Calculated properties

RPBE run on Co4Ge3As(011) surface [Pm, no. 6] (remark: on the Ge side of (011), next to Co) finished: dissociation barrier of adsorbed H2 (RPBE) = 0.07 eV, final-state energy EFS for H2 dissociation (adjacent fragments, RPBE) = -0.05 eV
RPBE run on Cr4AlB4(001) surface [Immm, no. 71] (remark: on the Cr side of (001), nearest to Cr) finished: dissociation barrier of adsorbed H2 (RPBE) = 0.25 eV, ETS for H2 dissociation in RPBE = -0.18 eV, final-state energy EFS for H2 dissociation (adjacent fragments, RPBE) = -0.47 eV